Simulation summary

B2GP-PLYP-D3(BJ)//ωB97X-D3(BJ) run on gaseous Cr(CO)4(OH2), name: aquatetracarbonylchromium (remark: not checked against measurements) finished: adiabatic electron affinity = 1.26 eV, anion vertical detachment energy = 1.90 eV
r2SCAN-D4//ωB97X-D3(BJ) run on gaseous Ta(SH)3, name: tris(sulfanyl)tantalum (remark: not checked against measurements; a ground state's spin is unsure; the neutral has a lower form; this method's vertical and adiabatic electronic energies are in an impossible order, so at least one is poor) finished: adiabatic electron affinity (the anion is rearranged) = 3.39 eV
r2SCAN-D4//ωB97X-D3(BJ) run on gaseous FeCpEt(CO)2, name: dicarbonyl(cyclopentadienyl)(ethyl)iron (remark: not checked against measurements; the double hybrid and the other functionals disagree) finished: adiabatic electron affinity = 0.45 eV
PBE0-D3(BJ)//ωB97X-D3(BJ) run on gaseous W(OH), name: hydroxotungsten (remark: not checked against measurements; a ground state's spin is unsure; this method's vertical and adiabatic electronic energies are in an impossible order, so at least one is poor) finished: adiabatic electron affinity = 0.93 eV